First-principles data

DFT (r2SCAN) run on CuBe (space group Pm-3m), in shear on (110) along [001], other stresses relaxed (remark: past the first instability in r2SCAN) finished: ε_⊥ (normal to the slip plane) at shear strain γ = 14% = 3.4 %, ε_⊥ (normal to the slip plane) at shear strain γ = 17.5% = 4.8 %, ε_⊥ (normal to the slip plane) at shear strain γ = 21% = 6.3 %, ε_⊥ (normal to the slip plane) at shear strain γ = 24.5% = 7.9 %, ε_⊥ (normal to the slip plane) at shear strain γ = 28% = 9.3 %
r2SCAN+rVV10 run on amorphous Si36F8O68 representing fluorosilicate glass (SiOF) with 7 at.% F, reaction Si-O + H2S → Si-SH + H-O of one molecule with one Si-O bond, at one 1.59 Å bond picked as typical, with the attacked Si bonded to 1 F and 3 O, and the leaving O to 2 Si at an angle of 153° to the bond (remark: the glass is a bond-switching model; the attacked bond doesn't fully break) finished: ZPE(products) − ZPE(free reactant molecule) − ZPE(empty glass) = 0.15 eV
r2SCAN+rVV10 run on polar Pca2₁ Hf0.5Zr0.5O2 with cation-site fractions of 6.25% Mg and 6.25% W, no applied stress, one SQS realization with cell contents Hf14Zr14Mg2W2O64 finished: mean q_B(Mg) = 1.77 e, mean q_B(Hf) = 2.73 e, mean q_B(Zr) = 2.69 e, mean q_B(W) = 3.14 e, mean q_B(O) = -1.34 e
r2SCAN with half a core hole run on amorphous In-Ga oxide (In:Ga = 1:5), O atom (neighbours Ga at 1.88 Å (which has 5 O), In at 2.01 Å (4 O), In at 2.09 Å (6 O)), defect-free, quenched sample 7, 1 eV broadening, energy scale calibrated to ZnO's measured peak (remark: such values missed their lab check; a learned potential made the glass) finished: O K-edge absorption threshold (taken at a cross-section of 0.25 Mb) = 531.19 eV, E_centroid (O K-edge XAS, 528–548 eV) = 538.86 eV, O K-edge XAS peak position (1st of 3 peaks) = 536.0 eV, hν at the 2nd of 3 O K-edge absorption maxima = 537.8 eV, E_peak (O K-edge absorption, peak 3 of 3) = 546.0 eV
r2SCAN + one-dimensional multiphonon theory with HSE06 coupling run on wurtzite ZnO (space group P63mc), In on Zn's site next to interstitial H, net spin 1 μB at charge +1 and 0 μB at charge 0, in a metastable form at charge 0 (remark: one charge is never the lowest (negative U); the pair isn't bound at some charges; one charge would lose its carrier to a band; other routes probably dominate; such values missed their lab check badly, and real capture can be far faster) finished: hole capture cross section by direct multiphonon emission at room temperature for the defect in charge state 0 = 2.6e-19 cm²
optB88-vdW//rev-vdW-DF2 run on Al(EtCp)Cl2 adsorbed on Al-terminated Ni2Al3(10-11) (remark: the same calculation in rev-vdW-DF2 missed its lab check on binding energies) finished: Gibbs adsorption energy within the harmonic approximation at 200 °C and 10 Pa = -1.38 eV, Gibbs adsorption energy within the harmonic approximation at 300 °C and 10 Pa = -1.11 eV, Gibbs adsorption energy within the harmonic approximation at 400 °C and 10 Pa = -0.85 eV
DFT (r2SCAN) run on an N vacancy with added Cl near the interface of SiO2 on the polar faces of GaN, 1.3 Å into the GaN from interface 1, the Ga face, (0001), of GaN against SiO2 (remark: one site in one model; shallow levels aren't counted) finished: preferred charge state in the p-type limit (Fermi level at the GaN VBM) = 2 e, stable charge state at the CBM of GaN = 0.00 e
r2SCAN on HSE06 geometries run on HfO2 (space group Pca21), Sc on Hf's site, charge 0, spin 1/2, about C1 symmetry, nucleus: O with 1 Sc at 2.16 Å and 2 Hf at 2.24 to 2.25 Å, with the most spin (remark: a lower, rearranged state exists; the electron may be partly the host's own; in a test radical the isotropic part was over 25% off the all-electron value) finished: isotropic ¹⁷O HFCC = -87.3 MHz, anisotropic part b of the ¹⁷O hyperfine interaction (A∥ = a_iso + 2b) = -108 MHz
r2SCAN with HSE06 band edges run on InAl3P4 (space group P-43m, cubic), Br at the P position, chemically ordered alloy finished: ZPL (h⁺ capture at q = 0) = 1.95 eV, relaxation energy for hole capture in charge state 0 = 1.24 eV, ⟨ħω⟩ (h⁺ capture, initial q = 0) = 18 meV, lower bound on the Huang–Rhys factor S for hole capture in charge state 0 = 68.0, classical NMP hole-capture barrier (initial charge state 0) = 0.10 eV, full width at half maximum of the emission band at room temperature for hole capture at charge 0 = 0.61 eV
rev-vdW-DF2 run on H-doped Ir(100) (one substitutional H in the topmost layer), vacancy formation included, H at the side of the vacancy (remark: this method missed its lab check on pure metals; the real surface reconstructs, unlike this one; metastable, as the impurity lies lower away from the site) finished: defect formation energy of substitutional H at Ir site, referenced to gaseous ½ H2 and elemental solid Ir = 0.91 eV, impurity segregation energy, E(this site) − E(same site type 3.8 Å deep) = -1.22 eV
rev-vdW-DF2 run on the reaction CH2CHCH(CH2)O* → CH2CHCHCH2* + O* on Rh(100) finished: d(C–O) at the transition state for the bond being cleaved = 2.01 Å, imaginary frequency of the transition state (magnitude, rigid slab) = 406 cm^-1, net charge on the adsorbate at the saddle point (Bader partitioning) = -0.71 e, ZPVE correction to the forward barrier height = -0.07 eV
LAK ΔSCF on r2SCAN geometries run on amorphous indium-zinc oxide (1:1 In:Zn), Zn atom (with a share of the trapped electrons; neighbours O at 1.94 and 1.99 Å; H at 1.88 Å; nearest metal Zn at 2.76 Å; 1.88 Å from the defect) at an O vacancy holding one H (charge -1; as H on metal; the missing O was bonded to 1 In and 2 Zn; nearest metals Zn at 1.8 Å, In at 2.4 Å, Zn at 2.4 Å, In at 3.4 Å and Zn at 3.7 Å) (remark: not checked against measurements; a learned potential made the glass; it may ionize in a larger cell; metals trap two of the electrons, and in HSE06 such forms are almost never as stable as charge +1; without the cell's charged background, about 0.2 eV higher per unit of positive charge) finished: Zn 2p core-level shift (CLS) from the mean Zn binding energy in the pristine film = -0.40 eV
ωB97M-V/SMD//B3LYP-D4 run on H3O⁺-assisted cleavage of the Ge–Si bond by HF in water for the GeH(SiH3)(OH)-SiH3 cluster model of SiGe, direct reaction with 1 M pre-associated etchant without forming an adduct, 3 extra explicit solvent waters (remark: this method missed its lab check; ωB97M-V's barriers for Ge and SiGe are far above those from measured etch rates) finished: largest free energy barrier at 25 °C measured from the reactants or any preceding minimum = 152.8 kJ/mol, lg(k/s⁻¹) per bond from Eyring theory at 25 °C and c(preassociated etchant) = 1 mol/L = -14.0
DFT (r2SCAN) run on amorphous gallium-zinc oxide (2:1 Ga:Zn), Zn atom (bonded to 4 O; 3.59 Å from the defect) at interstitial H (charge +1; as a hydroxyl; nearest metals Ga at 2.3 Å, Zn at 2.6 Å, Zn at 2.6 Å, Ga at 3.0 Å and Zn at 3.3 Å) (remark: not checked against measurements; a learned potential made the glass; without the cell's charged background, about 0.2 eV higher per unit of positive charge; with the core hole its sign may differ) finished: initial-state Zn 1s core-level shift (CLS) from the mean Zn binding energy in the defect-free film = 0.16 eV, defect-induced initial-state shift in the Zn 1s binding energy of the same atom = -0.02 eV
a collision-limit estimate on CCSD(T)//PBE0-D3(BJ) run on the gas-phase reaction TaCl → Ta + Cl (remark: not checked against measurements; spin-orbit coupling is treated only roughly; a ground state's spin is unsure; a large T1 diagnostic; the program warned about an electronic state) finished: log10 k_∞ (s⁻¹), upper bound, 200 °C = -29.5, log10 k_∞ (s⁻¹), upper bound, 300 °C = -21.8, log10 k_∞ (s⁻¹), upper bound, 400 °C = -16.4
G0W0@ωB97X-D3(BJ)//ωB97X-D3(BJ) run on gaseous Al(NMe2), name: (dimethylamido)aluminium (remark: not checked against measurements) finished: binding energy of occupied level 8, counted from the highest, with levels of like energy grouped = 16.2 eV, binding energy of occupied level 9, counted from the highest, with levels of like energy grouped = 20.2 eV, binding energy of occupied level 10, counted from the highest, with levels of like energy grouped = 23.0 eV, binding energy of occupied level 11, counted from the highest, with levels of like energy grouped = 27.3 eV